Simulation summary

zirconium tin selenide (ZrSnSe₄) in P2/c by vdW-DF2 => mean density of states in a window of roughly ±0.4 eV centred on EF 0.359 states/eV per atom
SrPb2Te3 in P-3m1, (10-10) surface, 11.9 Å film by DFT-LDA (remark: doubtful: it includes the strain energy of another functional's geometry) => E_surf 0.63 J m⁻²
Sn2GeSi in Pm, (010) surface, 14.8 Å film, hydrogen-capped by GGA-PBEsol => ionization energy 4.39 eV
lanthanum yttrium bismuth antimonide (La₄Y₄Bi₃Sb) in I4mm by r²SCAN => cell volume per atom 32.4 A^3/atom
La2Au7Al3 in P2/m, neutral Au vacancy (site 5 of 5), 24-atom cell by r²SCAN => average nearest-neighbor outward relaxation at the defect site -0.071 Å, maximum host-atom displacement 0.146 Å
NbRh intermetallic in P4/mmm, substitutional rhenium impurity at the niobium site, on 1 of 16 sublattice sites by GGA-PBEsol (remark: doubtful) => energy of substitution 0.08 eV
TaRu₂ intermetallic in I4₁/amd by GGA-PBEsol (remark: without LO-TO splitting) => highest Γ-point phonon frequency 236 cm^-1
Hf₃Zr₂C₂N₃ in C2/m, substitutional tin impurity at the zirconium site, on 1 of 6 sublattice sites by r2SCAN+SOC => mean density of states in a window of roughly ±0.4 eV centred on EF 0.230 states/eV per atom
Rh4PtGa5 in P4/mmm, (101) surface, 8.6 Å film by r2SCAN+SOC => E_vac − EF 4.07 eV
PtCu intermetallic in I4₁/amd by TM (remark: doubtful: it includes the strain energy of another functional's geometry) => E_form -0.08 eV/atom
calcium bismuth sulfide (Ca₈Bi₅S) in I-4, substitutional indium impurity at the bismuth site (site 1 of 2), on 1 of 10 sublattice sites by r²SCAN => mean density of states in a window of roughly ±0.4 eV centred on EF 0.280 states/eV per atom
hexagonal GeO₂, substitutional phosphorus impurity at the germanium site, on 1 of 9 sublattice sites by r2SCAN+rVV10 => energy of substitution 0.29 eV